Calculated properties

[DFT-PBE] manganese monoboride, film, in (001) orientation,, ~8 Å thick, outermost Mn replaced by Cr: net spin moment = 0.62 μB per atom
[DFT (LDA)] thortveitite (scandium disilicate), (110) slab, 15.4 Å thick film: ionization potential (IP) = 7.37 eV
[MACE-MPA-0 (machine-learned potential)] TaNb2Sb (Ama2): ΔHf = -0.24 eV/atom
[PET-MAD-S 1.6 (machine-learned potential)] B19 WIr (Pmma), (001) slab, 14.6 Å thick film: surface energy per unit area = 2.77 J m⁻²